First-principles data

Within r²SCAN, Bi$_2$W$_4$Se$_5$S$_3$Br$_3$Cl$_3$ in P3 is found to have a shear elastic modulus of 11 GPa and a Young modulus of 28 GPa.
Within r²SCAN+rVV10, Hg$_8$Cd$_{15}$SnSe$_8$S$_{16}$ in P1 is found to have a shear elastic modulus of 13 GPa and a Young modulus of 36 GPa.
Within r²SCAN, Ta$_{10}$C$_9$ in C2/m is found to have a shear elastic modulus of 204 GPa and a Young modulus of 503 GPa. As measured, TaC0.90 (alloy, B1, Fm-3m) has a Young's modulus of 477 GPa (polycrystal, 298 K, acoustic measurements).
Within r²SCAN, Mg$_4$TiO$_5$ in I4/mmm is found to have a shear elastic modulus of 118 GPa and a Young modulus of 289 GPa.